Calculated properties

* InSc<sub>2</sub>Se<sub>4</sub>Tl [P2/m, #10]: HSE06 alloy formation enthalpy from the R-3m parent compounds ScInSe<sub>2</sub> and ScTlSe<sub>2</sub> 0.713 meV per atom